Computed values

compound	symmetry	theory	electrons per atom (filled shells, Br 4p)	band centre from the valence band top (filled shells, Br 4p) [eV]
monoclinic AcNBr	C2/m, monoclinic	r²SCAN+rVV10	5.2	-3.56